Calculated properties

CuAl4 [P-6m2, hexagonal]
functional: HSE06
computed band gap: 0.00 eV

YNi3Cu2 [P6/mmm]
functional: HSE12s+SOC
computed band gap: 0.00 eV